{"compound": "zirconium disilicide (ZrSi₂)", "space_group": "Fddd, #70", "method": "rSCAN", "DOS near E_F (about ±0.2 eV) [states/eV per atom]": 0.311}
{"compound": "GaSb₃N₄", "space_group": "P4̄3m, #215", "method": "DFT (r2SCAN)", "DOS near E_F (about ±0.2 eV) [states/eV per atom]": 0.425}